DFT results

With PBEsol, we obtain for In2Sb2S3Te3 in Cm (lattice fixed to that of Bi2Sb2S3Te3) a mean distance to the nearest neighbour of 2.737 Å and a mean distance from the In site to its 6 nearest neighbours of 2.918 Å.
Calculations on Zn5MgO6 in Cm (uniaxial strain ∥ [100]: -3%, transverse dimensions constant) with PBEsol yield a mean distance to the nearest neighbour of 1.951 Å, a shortest distance from Zn to its first shell of neighbours of 1.950 Å and a longest distance from Zn to its first shell of neighbours of 1.974 Å.
Calculations on Al2YLuO6 in Fm-3m (lattice fixed to that of LaYAl2O6) with PBEsol yield a mean distance to the nearest neighbour of 2.018 Å and a mean distance from the Lu site to its 12 nearest neighbours of 2.635 Å.
Calculations on a free-standing 2D crystal of WTaTe4 with PBE yield a mean distance to the nearest neighbour of 2.759 Å, a height between the outermost atoms of 3.812 Å, a lattice constant a of 3.614 Å, a lattice constant b of 6.261 Å and a mean distance from the Te site to its 3 nearest neighbours of 2.782 Å.
Calculations on PdAu3 in Pm-3m (lattice fixed to that of Au3Cu) with PBEsol yield a mean distance to the nearest neighbour of 2.826 Å and a mean distance from the Pd site to its 12 nearest neighbours of 2.826 Å.
Calculations on a sheet of La2GeBr2 (+1.6% biaxial strain in its plane) with r²SCAN yield a mean distance to the nearest neighbour of 3.105 Å, a height between the outermost atoms of 6.836 Å, a shortest distance from Br to its first shell of neighbours of 3.122 Å and a longest distance from Br to its first shell of neighbours of 3.122 Å.
Calculations on ZrSi in Cmmm (on the lattice of TiSi) with PBEsol yield a mean distance to the nearest neighbour of 2.616 Å and a mean distance from the Zr site to its 12 nearest neighbours of 2.721 Å.
Calculations on BaSnO3 in Cmmm (on the lattice of PbSnO3) with PBE yield a mean distance to the nearest neighbour of 2.247 Å and a mean distance from the Ba site to its 5 nearest neighbours of 2.934 Å.
Calculations on Al2SrB2O7 in R32 (lattice fixed to that of BaAl2B2O7) with r²SCAN yield a mean distance to the nearest neighbour of 1.570 Å and a mean distance from the Sr site to its 6 nearest neighbours of 2.666 Å.
Calculations on GaScSb2 in P3m1 (lattice fixed to that of AlGaSb2) with PBEsol yield a mean distance to the nearest neighbour of 2.613 Å and a mean distance from the Sc site to its 4 nearest neighbours of 2.716 Å.
Calculations on ordered Zr0.5Hf0.5N in P4/mmm (lattice fixed to that of ZrTiN2) with PBEsol yield a mean distance to the nearest neighbour of 2.197 Å and a mean distance from the Hf site to its 6 nearest neighbours of 2.204 Å.
Calculations on FePtPd in Imm2 (on the lattice of FePtNi) with PBE yield a mean distance to the nearest neighbour of 2.601 Å and a mean distance from the Pd site to its 12 nearest neighbours of 2.645 Å.
With PBEsol, we obtain for Cu2CaSrO4 in P4/mmm (+1% (001) biaxial strain, out-of-plane dimension fixed) a mean distance to the nearest neighbour of 2.097 Å, a shortest distance from Ca to its first shell of neighbours of 2.490 Å and a longest distance from Ca to its first shell of neighbours of 2.490 Å.
With r²SCAN, we obtain for Zn3Ge2 in P4/mbm (lattice fixed to that of Hf3Ge2) a mean distance to the nearest neighbour of 2.589 Å and a mean distance from the Zn site to its first shell of neighbours of 2.723 Å.
Calculations on NbFePb2O6 in Amm2 (lattice fixed to that of Ba2FeNbO6) with PBE yield a mean distance to the nearest neighbour of 2.031 Å and a mean distance from the Pb site to its 12 nearest neighbours of 2.926 Å.
Calculations on CdMnSSe in Cm (+3.6% shear strain between [010] and [001]) with PBEsol yield a mean distance to the nearest neighbour of 2.423 Å, a shortest distance from Cd to its first shell of neighbours of 2.520 Å and a longest distance from Cd to its first shell of neighbours of 2.637 Å.